Y2ZrCo2 in Immm, (100) surface, 5.6 Å film by DFT-HSE06 → work function 3.28 eV
Mo₃Ti(010) in No. 11, 4.4 Å thick layer by DFT (LDA) → work function 4.40 eV
AgCu₅(010) in No. 38, 7.9 Å thick layer by DFT-PBEsol → work function 4.48 eV
ClSc in No. 166, 2D sheet, 3-layer slab by vdW-DF-C09 → work function 4.48 eV
Ba₂Cu₃O₅(010) in No. 71, 7.9 Å thick layer by DFT-r2SCAN → work function 3.83 eV
Mg₄NiRh(110) in No. 123, 11.0 Å thick layer by DFT-r2SCAN → work function 4.04 eV
AgAl₄Co₂Ni(100) in No. 65, 9.1 Å thick layer by DFT-r2SCAN → work function 3.98 eV
Rh5NiIn6 in P2/m, (001) surface, 20.5 Å film by vdW-DF3-opt1 → work function 4.79 eV
AgCu3 in R-3m, (11-20) surface, 5.3 Å film by DFT-PBEsol → work function 4.46 eV
InLi₂Ni(110) in No. 216, 10.8 Å thick layer by r²SCAN+rVV10 → work function 3.89 eV
AsMnSe, slab model of the (001) surface, thickness: approx. 8 Å, indexing: ordered cell, substitution: Bi for outermost As by DFT-PBEsol → work function 4.49 eV
PdTa₅(110) in No. 123, 9.3 Å thick layer by r²SCAN+SOC → work function 4.64 eV